- TaW2Co (Fm-3m): GGA-PBEsol (remark: not the ground state) total magnetic moment per atom 0.37 Bohr magnetons per atom
- Fe9Al2Pt (P-3m1): r²SCAN total magnetic moment per atom 2.03 Bohr magnetons per atom
- BaMoCl6 (R-3): EV93 total magnetic moment per atom 0.25 Bohr magnetons per atom
- CsCrAs2S7 (C2): PBEsol+SOC (remark: not the ground state) total magnetic moment per atom 0.27 Bohr magnetons per atom
- VMoMnGe (F-43m): DFT-LDA (remark: not the ground state) total magnetic moment per atom 0.00 Bohr magnetons per atom
- C12H24MnN6O2S4 (P2_1/c): r2SCAN+rVV10 total magnetic moment per atom 0.10 Bohr magnetons per atom
- Ni2Co7 (Immm): r²SCAN total magnetic moment per atom 1.59 Bohr magnetons per atom
- BaLaFeSbO6 (Cm): HSE total magnetic moment per atom 0.40 Bohr magnetons per atom
- Co21Ga2B6 (Fm-3m), under 4 GPa pressure: GGA-PBEsol total magnetic moment per atom 0.67 Bohr magnetons per atom
- MnPt2Co3 (C2/m): HISS total magnetic moment per atom 1.87 Bohr magnetons per atom
- MnHfF6 (R-3): vdW-DF-cx total magnetic moment per atom 0.62 Bohr magnetons per atom
- Fe2PtPdNi4 (P4/mmm): mBEEF total magnetic moment per atom 1.30 Bohr magnetons per atom
- HfMnCoPt (Pmmm), +1% isotropic strain within the (001) plane: GGA-PBEsol total magnetic moment per atom 0.95 Bohr magnetons per atom
- AlB2-type CrB2 (P6/mmm): OFR2 total magnetic moment per atom 0.57 Bohr magnetons per atom
- UNiBi2 (P4/nmm): GGA-PBEsol (remark: not the ground state) total magnetic moment per atom 0.45 Bohr magnetons per atom
- CrSbO4 (Cmmm): r²SCAN total magnetic moment per atom 0.50 Bohr magnetons per atom
- ZrVO4 (P2/c), ferromagnetic (001) planes stacked antiferromagnetically: GGA-PBEsol total magnetic moment per atom 0.00 Bohr magnetons per atom
- LuFeC2 (P4/nmm): HSE03 total magnetic moment per atom 0.41 Bohr magnetons per atom
- Ni5Cu2Au2 (Immm), +1% isotropic strain within the (001) plane: GGA-PBEsol total magnetic moment per atom 0.20 Bohr magnetons per atom
- PtNi (Pmmn), +2% uniaxial strain along [001]: PBEsol+SOC total magnetic moment per atom 0.47 Bohr magnetons per atom; vs observed: unstrained PtNi (disordered, Fm-3m): saturation moment per atom = 0.25 μB (disordered, vibrating sample magnetometer)
- Co3Ga (I4/mmm), at the lattice parameters of Rh3Ga: r²SCAN total magnetic moment per atom 1.29 Bohr magnetons per atom
- YReCo4 (F-43m): r²SCAN (remark: doubtful: two programs disagree under PBEsol) total magnetic moment per atom 1.37 Bohr magnetons per atom
- NiAuCo3In (P-6m2): WC total magnetic moment per atom 0.84 Bohr magnetons per atom
- HCoOCl (P63mc), spins up-down-up-down: HSE total magnetic moment per atom 0.00 Bohr magnetons per atom
- TiMnAs (P-62m): DFT-LDA total magnetic moment per atom 0.09 Bohr magnetons per atom
- Hf3FeCo2 (P4/mmm): MS0 (remark: doubtful) total magnetic moment per atom 0.35 Bohr magnetons per atom
- FeMn3Ni3 (R3m), on the lattice of FePt3Ni3: GGA-PBEsol total magnetic moment per atom 1.89 Bohr magnetons per atom
- HfZr3Co4Pd4In4 (P-43m), at the lattice parameters of HfZr3Co4Ni4In4: mBEEF total magnetic moment per atom 0.45 Bohr magnetons per atom
- FeRh2Ge (Fm-3m), at the lattice parameters of FeCo2Ge: DFT-LDA total magnetic moment per atom 0.79 Bohr magnetons per atom; vs observed: unstrained FeRh2Ge (L21 type, tetragonally distorted, I4/mmm): saturation moment per atom = 0.547 μB (77 K, in 3 kOe field, may be unsaturated)
- Mg5Pd4Fe (P4/mmm): HSE total magnetic moment per atom 0.29 Bohr magnetons per atom
- NbMn3Te4 (P-43m): HSE total magnetic moment per atom 1.50 Bohr magnetons per atom
- FeZn (P4/mmm): MS-PBEl total magnetic moment per atom 1.19 Bohr magnetons per atom